1. gas-phase reaction HfCp2Me2 + H2O → HfCp2Me(OH) + CH4: CCSD(T)//PBE0-D3(BJ) (remark: not checked against measurements) enthalpy change of the reaction at 298 K -159.4 kJ/mol